{"compound": "Mg3Au2In3", "space_group": "Pn-3m", "method": "r2SCAN meta-GGA", "volume per atom [Å³ per atom]": 20.6}
{"compound": "YNbC2", "space_group": "P63/mmc", "system": "no spin", "method": "r2SCAN meta-GGA", "volume per atom [Å³ per atom]": 13.5}
{"compound": "AlVO₄", "space_group": "P1̄", "method": "r2SCAN meta-GGA", "volume per atom [Å³ per atom]": 11.8}
{"compound": "KYO₂", "space_group": "R3̄m", "method": "r2SCAN meta-GGA", "volume per atom [Å³ per atom]": 16.0}
{"compound": "KMn₄P₃", "space_group": "P4/mmm", "method": "r2SCAN meta-GGA", "volume per atom [Å³ per atom]": 19.9}
{"compound": "FeSi-type PtAl", "method": "r2SCAN meta-GGA", "volume per atom [Å³ per atom]": 14.5}
{"compound": "Li₂V(PO₄)F₂", "space_group": "C2", "method": "r2SCAN meta-GGA", "volume per atom [Å³ per atom]": 9.8}
{"compound": "kononovite (NaMg(SO₄)F)", "method": "HSE06 hybrid DFT", "volume per atom [Å³ per atom]": 11.6}